First-principles data

formula, space group, theory, result, experimental value
Ga4As3P, P-43m, r²SCAN, largest Pockels coefficient 2.30 pm/V; largest n3r 82.9 pm/V; largest n3r over the permittivity along the field 6.42 pm/V; refractive index 3.305, "GaAs0.75P0.25 (alloy, F-43m): refractive index = 3.52 (polycrystal, at 780 nm, 300 K, Se- or Te-doped, n~1e18 cm-3)"
alpha-AgSbS2, C2/c, r²SCAN, largest Pockels coefficient 0.00 pm/V; largest n3r 0.00 pm/V; largest n3r over the permittivity along the field 0.00 pm/V, -
Zr2Pt2AlBi, I-42d, r²SCAN, largest Pockels coefficient 0.94 pm/V; largest n3r 68.1 pm/V; largest n3r over the permittivity along the field 3.12 pm/V, -
BaSrAg2S2F2, P4mm, r²SCAN, largest Pockels coefficient 1.09 pm/V; largest n3r 10.7 pm/V; largest n3r over the permittivity along the field 0.90 pm/V, -
ZnBeS2, Pna21, r²SCAN, largest Pockels coefficient 0.87 pm/V; largest n3r 10.6 pm/V; largest n3r over the permittivity along the field 1.28 pm/V, -
La6Al2GeS14, P3, r²SCAN, largest Pockels coefficient 0.86 pm/V; largest n3r 13.1 pm/V; largest n3r over the permittivity along the field 0.70 pm/V, -
LaGaSe2, Cm, r2SCAN and r2SCAN+rVV10, largest Pockels coefficient 5.82 pm/V; largest n3r 200 pm/V; largest n3r over the permittivity along the field 11.5 pm/V, -
Sr2Ca2BiSbO, I4mm, r2SCAN and r2SCAN+rVV10, largest Pockels coefficient 1.14 pm/V; largest n3r 26.2 pm/V; largest n3r over the permittivity along the field 1.33 pm/V, -